Simulation summary

HfCoSi (space group I4/mmm)
functional: r²SCAN+rVV10
formation energy: -0.76 eV/atom

MgBe3Ge4P8 (space group C2)
functional: MACE-MPA-0 (machine-learned potential)
formation energy: -0.25 eV/atom

Pb2Sn4Zn2SeS7 (space group P1)
functional: PET-OMat-S (machine-learned potential)
formation energy: -0.52 eV/atom

TiAuAl (space group P63/mmc)
functional: r2SCAN
formation energy: -0.55 eV/atom

Ga5Al3TeSe7 (space group P3m1)
functional: MACE-MPA-0+D3(BJ) (machine-learned potential)
formation energy: -0.59 eV/atom

ordered LaSe1.5S0.5 (space group Imm2)
functional: r2SCAN
formation energy: -1.99 eV/atom

CaRhAsF (space group P4/nmm)
functional: SOGGA
remark: doubtful: it includes the strain energy of another functional's geometry
formation energy: -1.94 eV/atom

VPd5 (space group Cmmm)
functional: r2SCAN
formation energy: -0.23 eV/atom

InGaAl2O6 (space group C2/c)
functional: HSE06
formation energy: -2.38 eV/atom

Cd5Zn3S3Se5 (space group P3m1)
functional: HSE06
formation energy: -0.77 eV/atom

SrCaPI (space group R3m)
functional: PET-OMAD-S+D3(BJ) (machine-learned potential)
formation energy: -1.62 eV/atom

Hf2Zr4S3 (space group P-1)
functional: HSE06
formation energy: -1.21 eV/atom